Computed values

Within LAK, HgZnAs in F-43m is found to have a computed band-gap energy of 0.00 eV.

Experiment gives ZnO (hexagonal) a band gap of 3.3 eV (298 K, direct, approximate). B1 ZnO was studied in HSE06, where its computed band-gap energy equals 2.65 eV.

C1 N1 Ti3 in R3m, rhombohedral was studied in PBE, where its computed band-gap energy equals 0.00 eV.

Within LDA, In1 N2 Sc1 in P3m1, trigonal is found to have a computed band-gap energy of 1.20 eV.

Measurements on Si0.5Ge0.5 (alloy, amorphous) find an optical gap of 1.43 eV (film, hydrogenated a-Si,Ge:H, about 50 at.% Ge, magnetron sputtered, Tauc plot). Within GFN1-xTB (tight binding), Ge1 Si1 in P-3m1, trigonal (uniaxial [0001] strain of +3.6%, laterally clamped) is found to have a computed band-gap energy of 0.00 eV.

Within PBE, Ge1 Pd1 Si1 in I-4m2, tetragonal (in the PdPtGe lattice) is found to have a computed band-gap energy of 0.00 eV.

Hf1 Si1 Ta1 in Ima2, orthorhombic was studied in r2SCAN, where its computed band-gap energy equals 0.00 eV.

Experimentally, CaS (Fm-3m) has a band gap of 4.52 eV (cubic, single crystal, indirect, optical absorption). B1 CaS was studied in GW (G0W0@PBE), where its computed band-gap energy equals 4.06 eV.